Computed values

compound & space group & theory & net moment [μB per atom] \\
\hline
trigonal Co2Fe3Pd & P-3m1 & DFT-r2SCAN & 2.20 \\
orthorhombic O5RbV2 & Pmmn & WC & 0.12 \\
tetragonal FeNi3Pd3V & P-4m2 & DFT-PBEsol & 0.65 \\
cubic AlBFe3 & Pm-3m & DFT-PBE & 0.81 \\